MIM structure with a monoclinic HfO$_2$(010) dielectric and TiN(001) electrodes, Hf atom (bonded to 5 O at 1.96 to 2.29 Å, 1 H at 2.07 Å and 1 N at 2.29 Å; bonded to the added H; 2.5 Å into the monoclinic HfO2(010) from the electrode's outer plane) at interstitial H (1.7 Å into the monoclinic HfO2(010) from the electrode's outer plane) in a stack / PBEsol ΔSCF on r²SCAN geometries (remark: atoms' shifts narrowly missed their lab check; one small model of the interface; the stack has a lower, rebuilt form; includes a wider rearrangement of the stack; atoms move off their sites; a final state screened by an electron from the metal, up to 1 eV under the poorly screened one; the oxide's binding energies are probably too high) / E$_B$^F(Hf 4f, solid) − E$_B$^V(Hf 4f, HfF$_4$ gas) -8.43 eV